Simulation summary

According to optB86b-vdW, CaOsPtSi2 [I-4m2, no. 119] has an E_f of -0.77 eV atom⁻¹.